Within DFT-HSE06, a neutral vacant As site (VAs) (next to 4 In) in As2 Ga2 In1 P1 (No. 156) (cell size N_atoms = 36) is found to have a calculated ε(lowest unoccupied) − ε(highest occupied) of 0.000 eV.

Within HSE06+D3(BJ), a neutral vacant Hf site (VHf) (next to 3 Se and 3 Te) in Hf4 Se5 Te3 (No. 6) (cell size N_atoms = 24) is found to have a calculated ε(lowest unoccupied) − ε(highest occupied) of 0.000 eV.

Within BEEF-vdW, a neutral Se vacancy (next to 1 V and 2 W) in a sheet of WMoVSe6 (27-atom cell) is found to have a calculated ε(lowest unoccupied) − ε(highest occupied) of 0.177 eV.

In7PAsSb5 (P1) was studied in mBEEF, where its calculated ε(lowest unoccupied) − ε(highest occupied) equals 0.000 eV.